Computed values

Compound, Case, Theory, Remark, Formation energy (charge 0) [eV]
an interstitial N2 molecule in amorphous In-Ga-Zn oxide (In:Ga:Zn = 5:1:6), "at a site beside a void where it rests at charge 0 as an N2 molecule, with N bonded to no metal, and N bonded to Zn at 2.44 Å, Fermi level at the conduction band minimum, against N2 gas", DFT-HSE06, a learned potential made the glass; not checked against measurements; without dispersion; one site in one model; includes a lasting rearrangement of the glass, 1.46